Within GFN1-xTB (tight binding), In2Ga5P7 [R3m] (+3% uniaxial strain along [1-100]) is found to have a cell volume per atom of 24 A^3/atom.
InAlO3 [P63/mmc] (-1% biaxial strain in the (10-10) plane) was studied in r2SCAN meta-GGA, where its cell volume per atom equals 11 A^3/atom.